CaGa2Se4 in P-42m by r²SCAN+D3(BJ) -> calculated lowest direct band-gap energy E_dir 1.663 eV
aluminum indium arsenide (AlIn₅As₆) in P3̄1m by PET-OMAD-S (machine-learned potential) -> ΔEf 0.0 eV per atom
barium osmium oxide (Ba₂OsO₆) in P3̄m1 by DFT (PBEsol) -> average volume per atom 14 A^3/atom
Ta-Mo-W compound Ta₆MoW₃ in Amm2 by r²SCAN+D3(BJ) -> average volume per atom 17 A^3/atom
CdBeSSe in Cm by PET-OMat-S (machine-learned potential) -> average volume per atom 21 A^3/atom
Pd-Au-Cu compound Pd₅Au₂Cu in I4/mmm by DFT (PBEsol) -> average volume per atom 15 A^3/atom
LaSi₂Al₂ in I4/mmm by HSE06 hybrid DFT -> calculated bandgap 0.0 eV
La3O2S in P-3m1, on the lattice of La3N2S by DFT (PBEsol) -> ρ0 × λ (∥ c) 14.79 10⁻¹⁶ Ω m²
Ba-Ag-In compound Ba₂Ag₃In in Cm by r2SCAN meta-GGA -> ΔEf -0.3 eV per atom
Co2HfV in P4/mmm by PET-OMat-S (machine-learned potential) -> average volume per atom 14 A^3/atom
Nb-Ti-Rh compound Nb₃TiRh₂ in P4mm, keeping the Hf₃TiRh₂ lattice by MS-B86bl -> density of states N(E) averaged over approximately EF ± 0.2 eV 1.161 states/eV per atom
YHfIrZn in F-43m by r²SCAN-L -> ΔEf -0.6 eV per atom